crystal  symmetry  case  method  remark  result
diamond cubic Si  -  Fe_i center, most stable geometry for each charge state  r2SCAN  -  lowest principal value of the elastic dipole (positive if it expands the crystal) (charge +1, Fermi level at the valence band top) 2.1 eV; middle principal value of the elastic dipole (positive if it expands the crystal) (charge +1, Fermi level at the valence band top) 2.1 eV; highest principal value of the elastic dipole (positive if it expands the crystal) (charge +1, Fermi level at the valence band top) 2.7 eV
wurtzite AlN  -  Cr_Al center, most stable geometry for each charge state  r2SCAN  not checked against measurements  lowest principal value of the elastic dipole (positive if it expands the crystal) (charge +1, Fermi level at the valence band top) -1.7 eV; middle principal value of the elastic dipole (positive if it expands the crystal) (charge +1, Fermi level at the valence band top) -1.7 eV; highest principal value of the elastic dipole (positive if it expands the crystal) (charge +1, Fermi level at the valence band top) 6.0 eV
polar orthorhombic HfO2  Pca21  O_i center, most stable geometry for each charge state  HSE06  not checked against measurements  lowest principal value of the elastic dipole (positive if it expands the crystal) (charge 0) 1.3 eV; middle principal value of the elastic dipole (positive if it expands the crystal) (charge 0) 10.0 eV; highest principal value of the elastic dipole (positive if it expands the crystal) (charge 0) 16.5 eV
4H-SiC  -  Fe_i center, most stable geometry for each charge state  DD-r2SCAN  not checked against measurements  lowest principal value of the elastic dipole (positive if it expands the crystal) (charge +2, Fermi level at the valence band top) -1.5 eV; middle principal value of the elastic dipole (positive if it expands the crystal) (charge +2, Fermi level at the valence band top) 12.1 eV; highest principal value of the elastic dipole (positive if it expands the crystal) (charge +2, Fermi level at the valence band top) 12.1 eV
HfZrO4  Pc  Ge_i center, ordered phase of the alloy, lowest-energy point on the hopping path  HSE06  a rival form or path lies close; not checked against measurements  lowest principal value of the elastic dipole (positive if it expands the crystal) (charge 0) 8.3 eV; middle principal value of the elastic dipole (positive if it expands the crystal) (charge 0) 20.7 eV; highest principal value of the elastic dipole (positive if it expands the crystal) (charge 0) 33.5 eV
β-Ga2O3  C2/m  H_i-O_i pair, most stable geometry for each charge state  HSE06  not checked against measurements  lowest principal value of the elastic dipole (positive if it expands the crystal) (charge +1, Fermi level at the valence band top) 7.7 eV; middle principal value of the elastic dipole (positive if it expands the crystal) (charge +1, Fermi level at the valence band top) 11.0 eV; highest principal value of the elastic dipole (positive if it expands the crystal) (charge +1, Fermi level at the valence band top) 19.1 eV
α-quartz SiO2  P3221  Pt on Si's site, in its lowest form at each charge  r2SCAN  the supercell may bias an open shell's anisotropy; not checked against measurements  lowest principal value of the elastic dipole (positive if it expands the crystal) (charge 0) 1.7 eV; middle principal value of the elastic dipole (positive if it expands the crystal) (charge 0) 4.2 eV; highest principal value of the elastic dipole (positive if it expands the crystal) (charge 0) 13.7 eV
InGaZnO4  P2/m  Sn_Ga-Zn_Ga pair, ordered cation arrangement, most stable geometry at each charge q  DD-r2SCAN  the supercell may bias an open shell's anisotropy; not checked against measurements  lowest principal value of the elastic dipole (positive if it expands the crystal) (charge +1, Fermi level at the valence band top) 12.8 eV; middle principal value of the elastic dipole (positive if it expands the crystal) (charge +1, Fermi level at the valence band top) 14.0 eV; highest principal value of the elastic dipole (positive if it expands the crystal) (charge +1, Fermi level at the valence band top) 18.2 eV
wurtzite GaN  -  Li_Ga-O_N pair, most stable geometry for each charge state  r2SCAN  not checked against measurements  lowest principal value of the elastic dipole (positive if it expands the crystal) (charge 0) -2.8 eV; middle principal value of the elastic dipole (positive if it expands the crystal) (charge 0) 2.6 eV; highest principal value of the elastic dipole (positive if it expands the crystal) (charge 0) 3.0 eV
alpha-Al2O3  R-3c  vacancy of Al, in its lowest form at each charge  HSE06  not checked against measurements  lowest principal value of the elastic dipole (positive if it expands the crystal) (charge -3, Fermi level at the valence band top) -0.6 eV; middle principal value of the elastic dipole (positive if it expands the crystal) (charge -3, Fermi level at the valence band top) 16.9 eV; highest principal value of the elastic dipole (positive if it expands the crystal) (charge -3, Fermi level at the valence band top) 16.9 eV
monoclinic ZrO2  P21/c  F on O's site next to N on O's site, in its lowest form at each charge  HSE06  the supercell may bias an open shell's anisotropy; unreliable, as a carrier is only weakly bound; not checked against measurements  lowest principal value of the elastic dipole (positive if it expands the crystal) (charge -1, Fermi level at the valence band top) 0.7 eV; middle principal value of the elastic dipole (positive if it expands the crystal) (charge -1, Fermi level at the valence band top) 2.8 eV; highest principal value of the elastic dipole (positive if it expands the crystal) (charge -1, Fermi level at the valence band top) 8.3 eV
β-Si3N4  -  N_Si center, most stable geometry for each charge state  r2SCAN  not checked against measurements  lowest principal value of the elastic dipole (positive if it expands the crystal) (charge -1, Fermi level at the valence band top) -7.1 eV; middle principal value of the elastic dipole (positive if it expands the crystal) (charge -1, Fermi level at the valence band top) 6.3 eV; highest principal value of the elastic dipole (positive if it expands the crystal) (charge -1, Fermi level at the valence band top) 7.5 eV
B1 MgO  -  B_Mg-v_O pair, most stable geometry for each charge state  HSE06  not checked against measurements  lowest principal value of the elastic dipole (positive if it expands the crystal) (charge +1, Fermi level at the valence band top) 0.3 eV; middle principal value of the elastic dipole (positive if it expands the crystal) (charge +1, Fermi level at the valence band top) 2.0 eV; highest principal value of the elastic dipole (positive if it expands the crystal) (charge +1, Fermi level at the valence band top) 8.4 eV
rutile SnO2  -  Hf_Sn center, most stable geometry for each charge state  r2SCAN  not checked against measurements  lowest principal value of the elastic dipole (positive if it expands the crystal) (charge 0) 1.5 eV; middle principal value of the elastic dipole (positive if it expands the crystal) (charge 0) 2.5 eV; highest principal value of the elastic dipole (positive if it expands the crystal) (charge 0) 2.7 eV
α-MoSi2  I4/mmm  Ir_Mo center  PBEsol  not checked against measurements  lowest principal value of the elastic dipole (positive if it expands the crystal) -4.5 eV; middle principal value of the elastic dipole (positive if it expands the crystal) 1.0 eV; highest principal value of the elastic dipole (positive if it expands the crystal) 1.0 eV